Formula, System, Method, Remark, Solution energy with α-cristobalite consumed and monoclinic HfO₂ released [eV per Si]
a free-standing (111) film of 6 cation layers cut from polar orthorhombic (Pca21) Hf0.5Zr0.5O2, "polar axis c, Hf and Zr in alternate planes, with 1 × (OH⁻ added on the positive face and H⁺ added on the negative face), doped with 1 Si for Hf per 45 Å² cell, dopants in the middle layers", PBEsol on r2SCAN+rVV10 geometries, not checked against measurements, 1.927